Computed values

[r2SCAN+rVV10] clean a-Al2O3, reaction Al* + BCl3(g) → [1 B in Al's place]* + AlCl3(g) at a top Al atom (originally bonded to 3 O), 1.11 nm² cell (remark: not checked against measurements; one patch of a glass that a learned potential made): reaction energy of the conversion = -1.39 eV
[r2SCAN+rVV10] bare MgO(100), reaction Mg* + WCl6(g) → [1 W in Mg's place, with 4 Cl adsorbed]* + MgCl2(g) at a top Mg atom (originally bonded to 5 O), 1.41 nm² cell (remark: not checked against measurements): reaction energy of the conversion = -2.09 eV